Simulation summary

Crystal & Method & Remark & Intra-adsorbate Al–Cl bond length [Å] \\
\hline
Al(EtCp)Cl2 adsorbed on Al/Ru-terminated RuAl(110) & rev-vdW-DF2 & an adsorbate's ring lies on the surface, and has nearly left its metal & 2.21 \\